DFT-r2SCAN predicts that tetragonal Cs2Ba3Mo3Re2O20 [I41/a] has a magnetic moment of 0.00 μ_B/atom.

DFT-r2SCAN predicts that orthorhombic BeSiB2N4 [Pmn21] has a magnetic moment of 0.00 μ_B/atom.

r2SCAN+rVV10 gives tetragonal palladium aluminum telluride PdAlTe2 [I-42d] a magnetic moment of 0.00 μ_B/atom.

vdW-DF-cx predicts that tetragonal TaSiAs [P4/nmm] has a magnetic moment of 0.00 μ_B/atom.

DFT-r2SCAN gives monoclinic ordered Ba0.5Ca0.5Sn [P21/m] a magnetic moment of 0.00 μ_B/atom.

r2SCAN+rVV10 gives trigonal calcium zinc selenide CaZnSe2 [P3m1] a magnetic moment of 0.00 μ_B/atom.

HSEsol gives cubic Mg26AlSbSe26 [F-43m] a magnetic moment of 0.00 μ_B/atom.

DFT-r2SCAN predicts that hexagonal terbium beryllium phosphide TbBeP [P63/mmc] (remark: 4f moments left out) has a magnetic moment of 0.00 μ_B/atom.